Q: What does transition-state theory on HSE06-D3(BJ)//r2SCAN+rVV10 give for tricarbonyl(1,3-cyclohexadiene)ruthenium adsorbed on model SiOCH: methylated a-SiO2, 2.8 Si-CH3 nm⁻², 1.4 OH nm⁻² (simulation cell cross-section 1.45 nm²) (remark: not checked against measurements; one patch of a glass that a learned potential made; the slab may have a lower form)?
A: The Arrhenius parameter E_a of molecular desorption at 250 °C is 0.63 eV, the log10 of the rate constant for non-dissociative desorption in s⁻¹ at 150 °C is 10.8 and the log10 of the rate constant for non-dissociative desorption in s⁻¹ at 250 °C is 12.2.